vanadium–gallium neutral-atom pair in isolation, lowest electronic state found by scalar-relativistic r²SCAN => HOMO eigenvalue at an interatomic distance of 1.2 Å -3.82 eV, HOMO eigenvalue at an interatomic distance of 1.3 Å -3.44 eV, HOMO eigenvalue at an interatomic distance of 1.4 Å -3.94 eV, HOMO eigenvalue at an interatomic distance of 1.5 Å -3.94 eV, HOMO eigenvalue at an interatomic distance of 1.6 Å -3.97 eV, HOMO eigenvalue at an interatomic distance of 1.8 Å -3.73 eV
hafnium–osmium neutral-atom pair in isolation, lowest electronic state found by scalar-relativistic r²SCAN => HOMO eigenvalue at an interatomic distance of 1 Å -3.21 eV, HOMO eigenvalue at an interatomic distance of 1.1 Å -3.26 eV, HOMO eigenvalue at an interatomic distance of 1.2 Å -3.34 eV, HOMO eigenvalue at an interatomic distance of 1.3 Å -3.47 eV, HOMO eigenvalue at an interatomic distance of 1.4 Å -3.66 eV, HOMO eigenvalue at an interatomic distance of 1.5 Å -3.88 eV
arsenic–ruthenium neutral-atom pair in isolation, lowest electronic state found by scalar-relativistic r²SCAN => HOMO eigenvalue at an interatomic distance of 0.7 Å -3.57 eV, HOMO eigenvalue at an interatomic distance of 0.8 Å -4.30 eV, HOMO eigenvalue at an interatomic distance of 0.9 Å -4.56 eV, HOMO eigenvalue at an interatomic distance of 1 Å -4.44 eV, HOMO eigenvalue at an interatomic distance of 1.1 Å -3.57 eV, HOMO eigenvalue at an interatomic distance of 1.2 Å -3.74 eV
rubidium–barium neutral-atom pair in isolation, lowest electronic state found by scalar-relativistic r²SCAN => HOMO eigenvalue at an interatomic distance of 3.75 Å -1.99 eV, HOMO eigenvalue at an interatomic distance of 4 Å -2.33 eV